First-principles data

With PET-OMAD-S (machine-learned potential), we obtain for SiGe [Pmma] (under biaxial strain of -2% in the (010) plane) a lowest optical phonon at the zone centre (negative if imaginary) of 89.13 cm⁻¹.
With revPBE, we obtain for Al2NP [P-4m2] an elastic constant C33 of 152.0 GPa and an elastic constant C44 of 84.83 GPa.
Calculations on B3AlP3As [P3m1] with rSCAN (remark: doubtful: it includes the strain energy of another functional's geometry) yield a formation energy of -0.24 eV/atom.
With PBEsol, we obtain for AlGaInAs3 [Cm] (-0.5% uniaxial strain parallel to [001]) a hole mass (harmonic mean over directions) of 0.095 m_e, an energy relative to the unstrained cell of 0.130 meV/atom and a uniaxial stress, positive in tension of -0.319 GPa.
With PBE, we obtain for InGaAl2N4 [P3m1] a computed smallest direct gap of 1.162 eV.
Calculations on diamond cubic Si with B3LYP yield a computed smallest direct gap of 3.933 eV. As measured, it has a smallest direct gap of 3.4 eV (diamond, approximate).
Calculations on GaIn2BN4 [Cm] (at 4 GPa) with PBE yield a volume of 12.0 Å³/atom.
With PBEsol, we obtain for ZnSnTe2 [R-3m] (at 3 GPa) a lattice constant a of 4.118 Å, a lattice constant c of 20.45 Å, a density of 7.287 g/cm³, a mean distance to the nearest neighbour of 2.874 Å, a shortest distance from Te to its first shell of neighbours of 2.818 Å and a longest distance from Te to its first shell of neighbours of 3.040 Å.
With LDA, we obtain for Ni4N [Pm-3m] (-1% biaxial strain in the (110) plane) a density of states within about 0.2 eV of the Fermi level of 1.533 states/eV per atom, a spin polarisation near the Fermi level of -31.02 %, a largest spin moment on one atom of 0.549 μB, an energy relative to the unstrained cell of 1.948 meV/atom and a mean in-plane stress, positive in tension of -3.092 GPa.
With MACE-MPA-0+D3(BJ) (machine-learned potential), we obtain for SnZnPAs [I212121] a shear modulus (Hill average) of 29.17 GPa, a Young's modulus (Hill average) of 77.38 GPa, a Poisson's ratio (Hill average) of 0.326, a longitudinal speed of sound in a polycrystal of 4.733 km/s, a transverse speed of sound in a polycrystal of 2.404 km/s and an elastic Debye temperature of 278.7 K.
With MACE-MPA-0+D3(BJ) (machine-learned potential), we obtain for Ga3InPAs3 [Pm] a volume of 23.6 Å³/atom.
Calculations on TiZrBa2O6 [I4mm] (at the lattice parameters of Pb2ZrTiO6) with LDA yield a lowest optical phonon at the zone centre (negative if imaginary) of 91.78 cm⁻¹, a mean electronic relative permittivity of 5.674, a long-wavelength refractive index (mean over directions) of 2.382 and a birefringence (extraordinary less ordinary index) of -0.021.